Calculated properties

Selenium-site phosphorus (PSe) (6-fold site) in trigonal Bi2Se [P-3m1, No. 164] (sublattice concentration 1/12) was studied in DFT-LDA, where its substitution energy equals 1.39 eV. A (010)-oriented slab of CoNiSi2 (around 12 Å in thickness, indices relative to the ordered structure's axes) was studied in DFT (PBE), where its electronic density of states near the Fermi level (within about 0.2 eV) equals 0.488 states/eV per atom. Neutral interstitial hydrogen (H_i) in tetragonal In7AlN8 [P-42m, No. 111] (32-atom cell, chemical potentials of the pure elements) was studied in DFT (r2SCAN) (remark: doubtful: it includes the strain energy of another functional's geometry), where its E_form equals 0.82 eV. A neutral native hydrogen interstitial (H_i) in delta-HAlO2 [Pmn21, No. 31] (32-atom cell, chemical potentials of the pure elements) was studied in DFT (PBEsol), where its E_form equals 3.90 eV. Within PBE+D3, trigonal InGaBP3 [P3m1, No. 156] (remark: doubtful: the gap is so narrow that the bands may be inverted) is found to have a hole effective mass mh* harmonically averaged over directions of 0.199 mₑ. Within DFT (PBE), neutral interstitial hydrogen (H_i) in hexagonal close-packed Ti (36-atom cell, chemical potentials of the pure elements) is found to have an E_form of -0.43 eV. Cu substituting for Co in B20 CoSi [P213] (1 in 16) was studied in MACE-MPA-0 (machine-learned potential), where its substitution energy equals 1.64 eV. Within MACE-MPA-0 (machine-learned potential), orthorhombic HfWCo (110) [Fmmm, No. 69] (6.4 Å slab) is found to have a surface energy of 2.24 J m-2.